Simulation summary

amorphous SiO2 with 4.1 OH per nm², H2 adsorbed on a full inhibitor layer of 1,2,4-triazole (bound by triazole + OH* → C2H2N3* + H2O; 3.4 per nm²), 1.45 nm² cell
functional: transition-state theory on optB88-vdW//r2SCAN+rVV10
remark: r2SCAN+rVV10 missed its lab check on layers' densities and losses; one patch of a glass that a learned potential made; the slab has a lower form
common logarithm of k_des in s⁻¹ for the molecularly adsorbed species leaving intact at 150 °C: 12.5
common logarithm of k_des in s⁻¹ for the molecularly adsorbed species leaving intact at 250 °C: 12.7
common logarithm of k_des in s⁻¹ for the molecularly adsorbed species leaving intact at 350 °C: 12.7
common logarithm of k_des in s⁻¹ for the molecularly adsorbed species leaving intact at 450 °C: 12.8

a-InGaZnO₄, reaction Ga-O + H2 → Ga-H + H-O of one molecule with one Ga-O bond, at one 2.11 Å bond picked as typical, with the attacked Ga bonded to 5 O, and the leaving O to 1 Zn, 2 In and 1 Ga at angles of 98°, 110° and 139° to the bond, at the transition state
functional: r2SCAN+rVV10
remark: a learned potential made the glass; other bonds change too; reducing the cations instead may be far more favourable
Bader effective charge of the Ga being attacked: 1.90 e
partial charge (Bader) on the leaving O: -1.24 e
net Bader charge on the reacting molecule's attacking H: -0.09 e
net Bader charge on the transferring H: 0.06 e

hydroxylated monoclinic HfO₂(-111) surface (2.3 terminal OH/nm², 2.3 bridging OH/nm²), C atom (bonded to 2 H, C and Ga, and to Hf of the surface) of intact adsorbed GaEt3, 0.76 nm⁻² coverage
functional: PBEsol ΔSCF on r2SCAN+rVV10 geometries
remark: not checked against measurements
core-level C 1s binding-energy shift (relative to C bonded to 2 H, C and Ga in gaseous GaEt3): -1.24 eV

LaAu [No. 63], at the r2SCAN equilibrium geometry, lattice constants ordered a < c < b
functional: LAK
Sharvin conductance per unit area through the (001) plane: 0.432 ×10¹⁵ S/m²
Sharvin conductance per unit area through the (100) plane: 0.455 ×10¹⁵ S/m²
Sharvin conductance per unit area through the (010) plane: 0.439 ×10¹⁵ S/m²
Sharvin conductance per unit area through the (110) plane: 0.467 ×10¹⁵ S/m²
Sharvin conductance per unit area through the (101) plane: 0.483 ×10¹⁵ S/m²
Sharvin conductance per unit area through the (011) plane: 0.431 ×10¹⁵ S/m²

clean Si(100)-p(2×2) with buckled dimers, one impact of a neutral 5 eV Cl atom, incident along the normal, on a line that passes 1.79 Å from Si at the top and 0.84 Å from Si 1.4 Å below the top, slab at 0 K
functional: r2SCAN+rVV10 on r2SCAN geometries
remark: not checked against measurements; one trajectory, not a mean
lasting energy change (of the relaxed slab holding the Cl and whatever left it, at rest, over the untouched slab and the free projectile): -4.03 eV

solid Co(C7H10N2)2(C8H5F3NO)2 (C7H10N2 has SMILES CN(C)c1ccncc1, C8H5F3NO has SMILES [O-]C(=Cc1ccccn1)C(F)(F)F), P-1 phase, molecular solid, 1 formula unit in each primitive cell
functional: rev-vdW-DF2
average Co–O bond length: 2.026 angstrom
average Co–N bond length: 2.152 angstrom
shortest intermolecular F···H distance: 2.30 angstrom
shortest intermolecular C···H distance: 2.72 angstrom
minimum intermolecular H–H distance: 2.19 angstrom

hydrogen at the Σ13 (31-40)[0001] symmetric tilt boundary of hexagonal close-packed Ru, preferred segregation site, areal solute density 1/0.83 nm⁻²
functional: DFT-r2SCAN
closest H-Ru separation at the solute atom: 1.89 angstrom
Bader charge of solute H: -0.23 e
Voronoi polyhedral volume of the H solute atom: 8.4 Å3

RuAl [No. 221], (5 -1 1) facet, unreconstructed, vicinal to Al-ended (100), third lowest-energy edge termination in PBEsol at midway chemical potentials, whose least coordinated atom is Al with 7 neighbours, with 1 fewer Al atom per period than the crystal and its terraces would have
functional: LDA on rescaled PBEsol geometries
remark: not checked against measurements
WF: 4.11 eV